Calculated properties

Calculations on V_O + 2H near the Al2O3/4H-SiC(0001) interface (0.8 Å into the amorphous Al2O3 from interface 1, the Si face, (0001), of 4H-SiC against Al2O3) with HISS (remark: one site in one model; one charge is only metastable; the passivant doesn't stay bonded at the defect; the same calculation in HSE06 missed its lab check) yield a +3/+2 trap level above the valence band edge of 4H-SiC of -0.60 eV. With TASK on r²SCAN geometries, we obtain for germanium-doped GaSb (F-43m) with a dopant concentration of 5.5×10²⁰ atoms/cm³ (3.12% of the antimony replaced) (periodic array of neutral dopants, at the undoped r2SCAN+rVV10 lattice, no spin-orbit coupling) (remark: not checked against measurements) an energy separation of the L valley from the lowest conduction band minimum in the undoped crystal of 0.225 eV, a doping-induced shift of the L valley relative to the conduction band edge of 0.007 eV, a height of the valley at 0.81 of the Γ-to-X distance above the bottom of the conduction band in the pure host of 0.684 eV and a change with doping in the height above the conduction band edge of the valley lying 0.81 of the way from Γ to X of 0.012 eV. Calculations on the band of the Al-N stretch of NH bonded to Al and Hf (mixed with the bend of NH bonded to Al and Hf; twist of NH2 bonded to Al and Hf; one mode per cell) at the reacting site before the step N-H* + N-Hf(NH2)3* → (N)2Hf(NH2)2* + NH3 (earlier: HfCl4 binds at N-H and loses Cl as HCl, then NH3 replaces the grafted group's Cl with NH2, releasing HCl (three times)) on AlN(10-10) with 1 ML NH2 atop surface Al and 1 ML H atop surface N (one per site) (0.9 nm² cell) with rev-vdW-DF2 yield a ν̃_harm of 800 cm⁻¹. Calculations on nickel diffusing by the vacancy mechanism in cubic C1 Zr1 [Fm-3m, No. 225] (on Zr's site, paired with a vacancy of Zr) with RPBE on r²SCAN geometries (remark: not checked against measurements) yield an impurity–vacancy binding energy (positive if attractive) of 2.73 eV.